We ran GGA-PBEsol on Au2ZrSr [P4/mmm, #123] and found that its formation energy from the elements is -0.6 eV per atom.
We ran BEEF-vdW on SnZnLi2Te4 [I-42m, #121] and found that its harmonic mean of the directional hole effective masses is 0.297 m₀.
We ran revTPSS on LuNaPo2 [R-3m, #166] (uniaxial strain ε = +2.4% along [11-20]) and found that its computed band-gap energy is 1.0 eV.
When Sr5BaO2S4 [Cm, #8] is calculated with SevenNet-0 (machine-learned potential), the G_VRH is 26.78 GPa, the Hill-averaged Young's modulus is 68.98 GPa, the highest Γ-point phonon frequency of the simulation cell is 302.9 cm⁻¹, the enthalpy of mixing ΔH_mix from the P-3m1 end members Ba3OS2 and Sr3OS2 is 4.223 meV/atom, the νH is 0.288 and the polycrystalline longitudinal sound velocity is 4.721 km/s.
When Ag4NaCl5 [I4/mmm, #139] (uniaxial strain ε = -0.75% along [001]) is calculated with PET-MAD-S 1.6+D3(BJ) (machine-learned potential) (remark: without LO-TO splitting), the ω_max(Γ) is 215 cm⁻¹.
When GaCdSbS [R3m, #160] is calculated with MACE-MPA-0 (machine-learned potential), the highest Γ-point phonon frequency of the simulation cell is 263.4 cm⁻¹.
When Pt3PdB2 [Pm, #6] is calculated with r²SCAN, the density of states within about 0.4 eV of the Fermi energy is 0.246 states/eV per atom, the highest Γ-point phonon frequency of the simulation cell is 662.9 cm⁻¹ and the enthalpy of mixing ΔH_mix from the Pnnm end members Pd2B and Pt2B is -18.77 meV/atom.
When AlZn2Sc [P4/mmm, #123] is calculated with optB86b-vdW, the average volume per atom is 17 Å^3/atom.